| formula | space group | functional | cell volume per atom [A^3/atom] |
|---|---|---|---|
| Sr2GeAsSb | P-1 | r2SCAN meta-GGA | 32.1 |
| InAu2Sr | P63/mmc | r2SCAN meta-GGA | 24.9 |
| MgHg2Te3 | Imm2 | HSE06 hybrid DFT | 34.8 |
| Al3Cu2Ru | P4/mmm | DFT (PBEsol) | 13.0 |
| ZrTeSe4 | P2/m | DFT-LDA | 25.6 |
| AlGaAgNaO4 | I-4 | vdW-DF3-opt2 | 13.0 |
| MoPt3 | P63/mmc | r2SCAN meta-GGA | 15.2 |
| Al7In6 | R-3m | PET-MAD-S 1.6 (machine-learned potential) | 20.6 |